Simulation summary

SevenNet-0 (machine-learned potential) gives Al₉Cu₄Co₂ (P3̄m1, No. 164) a minimum optical phonon frequency ω_min at the Γ point (imaginary modes negative) of 53.73 cm⁻¹.
r²SCAN+D3(BJ)-ATM predicts that C₄H₉Cl₂F₃O₃PTeSb (P2₁/c, No. 14) has a minimum optical phonon frequency ω_min at the Γ point (imaginary modes negative) of 31.50 cm⁻¹.
MACE-MPA-0 (machine-learned potential) predicts that ZnHfO3 (R-3c) has a minimum optical phonon frequency ω_min at the Γ point (imaginary modes negative) of 42.55 cm⁻¹.
PET-OMAD-S (machine-learned potential) gives HgIr₇ (Fm3̄m, No. 225) a minimum optical phonon frequency ω_min at the Γ point (imaginary modes negative) of 74.53 cm⁻¹.
DFT-PBEsol predicts that V4WC4P (R-3m) has a minimum optical phonon frequency ω_min at the Γ point (imaginary modes negative) of 87.79 cm⁻¹.
MACE-MPA-0 (machine-learned potential) predicts that Ti₂Hf₂Si₃ (C2/m, No. 12) has a minimum optical phonon frequency ω_min at the Γ point (imaginary modes negative) of 76.80 cm⁻¹.
DFT-r2SCAN gives In₂AlCu₃Rh₆ (C2/m, No. 12) a minimum optical phonon frequency ω_min at the Γ point (imaginary modes negative) of 58.78 cm⁻¹.
DFT-PBEsol predicts that FeSc₂Mg (P4/mmm, No. 123) (+2% biaxial strain in the (001) plane) has a minimum optical phonon frequency ω_min at the Γ point (imaginary modes negative) of 122.7 cm⁻¹.
DFT-HSE06 predicts that RuW₄Nb₂Ta (R3̄m, No. 166) has a minimum optical phonon frequency ω_min at the Γ point (imaginary modes negative) of 125.6 cm⁻¹.
MACE-MPA-0 (machine-learned potential) predicts that Mg2Hg3S2Te3 (R3m) has a minimum optical phonon frequency ω_min at the Γ point (imaginary modes negative) of 16.99 cm⁻¹.
SevenNet-0 (machine-learned potential) gives Mg₂Ni₃Pt₃ (Pmmm, No. 47) a minimum optical phonon frequency ω_min at the Γ point (imaginary modes negative) of 64.97 cm⁻¹.
DFT-r2SCAN gives Ga₃Ir₂Fe (P4/mmm, No. 123) a minimum optical phonon frequency ω_min at the Γ point (imaginary modes negative) of 68.51 cm⁻¹.
MACE-MPA-0 (machine-learned potential) predicts that HfTa3C3Si (R3m) has a minimum optical phonon frequency ω_min at the Γ point (imaginary modes negative) of 61.87 cm⁻¹.
HSE12 gives HfMnSb₂ (P3̄m1, No. 164) a minimum optical phonon frequency ω_min at the Γ point (imaginary modes negative) of 108.9 cm⁻¹.
DFT-HSE06 gives MoAu3 (R-3m) a minimum optical phonon frequency ω_min at the Γ point (imaginary modes negative) of 38.15 cm⁻¹.
PET-OMAD-S (machine-learned potential) predicts that KP6 (Pm-3m) has a minimum optical phonon frequency ω_min at the Γ point (imaginary modes negative) of -88.86 cm⁻¹.
PET-OMat-S (machine-learned potential) predicts that Pb₂CoLa (Cmcm, No. 63) has a minimum optical phonon frequency ω_min at the Γ point (imaginary modes negative) of -34.79 cm⁻¹.
SevenNet-l3i5 (machine-learned potential) predicts that PdCo₂Nb₃Si₃ (P3m1, No. 156) has a minimum optical phonon frequency ω_min at the Γ point (imaginary modes negative) of 79.14 cm⁻¹.
DFT-PBEsol predicts that Mo₄WNb (Cmmm, No. 65) has a minimum optical phonon frequency ω_min at the Γ point (imaginary modes negative) of 159.5 cm⁻¹.
PET-MAD-S 1.6 (machine-learned potential) gives ZnY₂Sb₄ (P4̄m2, No. 115) a minimum optical phonon frequency ω_min at the Γ point (imaginary modes negative) of 58.31 cm⁻¹.
SevenNet-l3i5 (machine-learned potential) predicts that AgGdO₂ (P6₃/mmc, No. 194) has a minimum optical phonon frequency ω_min at the Γ point (imaginary modes negative) of 24.74 cm⁻¹.
MACE-MPA-0 (machine-learned potential) predicts that IrGe (P2₁3, No. 198) has a minimum optical phonon frequency ω_min at the Γ point (imaginary modes negative) of 64.36 cm⁻¹.
DFT-PBEsol predicts that NaNbO3 (Pm-3m) (at 4 GPa) has a minimum optical phonon frequency ω_min at the Γ point (imaginary modes negative) of -158.4 cm⁻¹.
EAM (force field) predicts that Ag₅Ti₂ (R3̄m, No. 166) has a minimum optical phonon frequency ω_min at the Γ point (imaginary modes negative) of 31.90 cm⁻¹.